Simulation summary

the magnesium beryllium cadmium telluride Mg₄BeCdTe₆ (Cm) was studied in DFT-r2SCAN, where its Be–neighbour distance averaged over the 4 closest atoms equals 2.490 Å and its Mg–neighbour distance averaged over the 4 closest atoms equals 2.801 Å.

Within DFT-PBEsol, the radium lanthanum bismuth oxide Ra₂LaBiO₆ (C2/m) is found to have a bulk modulus of 114 GPa.

Within DFT-PBEsol, the lead strontium sulfide Pb₂SrS₃ (Immm) (remark: without LO-TO splitting) is found to have a highest optical phonon frequency at Γ of 216 1/cm.

Within DFT-HSE06, the tungsten niobium silicide W₃NbSi₈ (P4/mmm) is found to have a calculated E_gap of 0.0 eV.